Calculated properties

Within r2SCAN meta-GGA, the (11-20) surface plane of Sc4Pt2CuZn in R-3m (film thickness 6.9 Å) is found to have a computed band gap of 0.00 eV.